DFT results

Task: estimate the r2SCAN meta-GGA result for the Σ9 (114)[1-10] symmetric tilt grain boundary in bcc W (pulled along its normal at 0 K with the lateral lattice held, 34-site bicrystal 4.5 Å across at its narrowest with boundaries 13 Å apart, 450 eV cutoff, strain counted from the clean bicrystal's length).
Answer: distance between the W-W neighbours that the load stretches most (at the highest stress) 4.12 Å, radius of the largest void, to the nearest nucleus (at the highest stress) 2.5 Å and largest lateral slip between neighbouring atoms (at the highest stress) 0.4 Å